crystal, space group, theory, result
hexagonal TaW₂N₃, P-6m2, PET-OMAD-S (machine-learned potential), shear modulus (VRH average) 136.4 GPa; E_Hill 361.7 GPa; single-crystal elastic constant C11 548.6 GPa; single-crystal elastic constant C12 204.7 GPa; single-crystal elastic constant C13 251.4 GPa; single-crystal elastic constant C33 605.8 GPa
monoclinic Co₂Ni₂GeSi₃, Pm, GFN1-xTB (tight binding), shear modulus (VRH average) 54.55 GPa; E_Hill 143.9 GPa; highest Γ-point phonon frequency of the simulation cell 395.0 cm-1; VRH Poisson's ratio 0.319; polycrystalline longitudinal sound velocity 5.688 km s⁻¹; polycrystalline shear wave velocity 2.932 km s⁻¹